Calculated properties

Q: What does one-shot HSE06 on r2SCAN+rVV10 orbitals and geometries give for a vacuum-separated Hf0.5Zr0.5O2 (011) slab containing 4 cation planes and constructed from the non-centrosymmetric orthorhombic structure (space group Pca2_1) (c-axis polarization, alternating hafnium and zirconium planes, uptake of 1 OH⁻ per 37 Å² on the positive face and as many H⁺ on the negative face) (remark: not checked against measurements; the bare film is only metastable)?
A: The reaction energy relative to the bare film per pair of charges added to the surfaces, with uptake of H2O (negative if favorable) is -3.103 eV.

Q: What does one-shot HSE06 on r2SCAN+rVV10 orbitals and geometries give for a vacuum-separated ZrO2 (101) slab containing 8 cation planes and constructed from the non-centrosymmetric orthorhombic structure (space group Pca2_1) (P ∥ c, OH⁻(ads) on the P+ face and H⁺(ads) on the P− face, 1 of each per 37 Å² cell) (remark: not checked against measurements; the bare film is only metastable)?
A: The reaction energy relative to the bare film per pair of charges added to the surfaces, with uptake of H2O (negative if favorable) is -2.894 eV.

Task: estimate the PBEsol on r2SCAN+rVV10 geometries result for a vacuum-separated HfO2 (001) slab containing 6 cation planes and constructed from the non-centrosymmetric orthorhombic structure (space group Pca2_1) (bulk P ∥ c, 1 HF/face taken up in a 26 Å² cell, P+ and P− faces as cut) (remark: not checked against measurements; the film left that phase as it relaxed, and what it became depends on the search; rough, as the bare film leaves this phase).
Answer: [E(slab + n HF) − E(bare slab) − n E(HF)]/n -2.334 eV